Calculated properties

We ran rev-vdW-DF2 on an ordered monolayer of the carboxylic acid C12H24O3 (R-COOH → RCOO* + H*, R = 11-hydroxyundecyl, H* on a surface anion) on clean (10-10) facet of GaN (2.43 molecules per square nanometre, with 2 in the computational cell) (remark: this kind of calculation missed its lab check) and found that its monolayer thickness (from the uncoated surface's top atom to the molecules', not counting H) is 8.3 Å.
When an ordered monolayer of the thiol C6H6S (R-SH → RS* + ½ H2, R = phenyl) on unmodified palladium (111) (5.09 molecules per square nanometre, with 2 in the computational cell) is calculated with rev-vdW-DF2 (remark: this kind of calculation missed its lab check; r2SCAN+rVV10's magnetism here may be an artefact), the monolayer thickness (from the uncoated surface's top atom to the molecules', not counting H) is 6.0 Å.